Calculated properties

According to PBEsol, for the best-conducting or the mean polarisation, C2TaZr (R-3m, No. 166) (wavelength: 633, thickness: 10) (remark: above a zero of ε1 at 1.78 eV that is too damped to count) has an energy of the lowest-lying plasmon mode for the most conducting or the mean polarization of 17.01 eV.
According to r2SCAN, for the best-conducting or the mean polarisation, W (remark: above a zero of ε1 at 1.46 eV that is too damped to count) has an energy of the lowest-lying plasmon mode for the most conducting or the mean polarization of 16.21 eV.
At the r2SCAN, for the best-conducting or the mean polarisation level, Ge6Y5 (Cmmm, No. 65) (remark: above a zero of ε1 at 1.54 eV that is too damped to count) shows an energy of the lowest-lying plasmon mode for the most conducting or the mean polarization of 15.20 eV.
According to r2SCAN, for the best-conducting or the mean polarisation, Ba2GeLi2S2Sb (P-4m2, No. 115) (remark: above a zero of ε1 at 2.92 eV that is too damped to count) has an energy of the lowest-lying plasmon mode for the most conducting or the mean polarization of 11.71 eV.
According to r2SCAN, for the best-conducting or the mean polarisation, half-Heusler CuMgSn has an energy of the lowest-lying plasmon mode for the most conducting or the mean polarization of 2.03 eV.
At the r2SCAN+rVV10, for the best-conducting or the mean polarisation level, Mg2PdAgSnSb (Pmm2) shows an energy of the lowest-lying plasmon mode for the most conducting or the mean polarization of 2.11 eV.
At the r2SCAN, for the best-conducting or the mean polarisation level, Pu2C3-type C3La2 (remark: above a zero of ε1 at 2.11 eV that is too damped to count) shows an energy of the lowest-lying plasmon mode for the most conducting or the mean polarization of 12.84 eV.
At the r2SCAN+rVV10, for the best-conducting or the mean polarisation level, BiPb3Te2 (I4/mmm, No. 139) (remark: above a zero of ε1 at 0.84 eV that is too damped to count) shows an energy of the lowest-lying plasmon mode for the most conducting or the mean polarization of 5.75 eV.